PET-MAD-S 1.6 (machine-learned potential) predicts that In4ScAl3N8 (#8) has a formation energy from the elements of -0.85 eV per atom.

PBEsol gives Ca2PH (#156) a formation energy from the elements of -0.82 eV per atom.

revPBE+D3(BJ) predicts that Hg3SSeTe (P3m1) (remark: doubtful: it includes the strain energy of another functional's geometry) has a formation energy from the elements of -0.07 eV per atom.

PBEsol gives Ta2W3NbC6 (#8) a formation energy from the elements of -0.22 eV per atom.